DFT results

Crystal  Space group  System  Method  Result
PbZrNAs  P3m1, trigonal  at 2 GPa  GGA-PBE  density of states within about 0.2 eV of the Fermi level 0.403 states/eV per atom; mean Fermi velocity 7.158 10⁵ m/s
Li2BaTa2O7  I4/mmm  +1.5% uniaxial strain along [110]  PBE0@PBE  calculated band gap 4.67 eV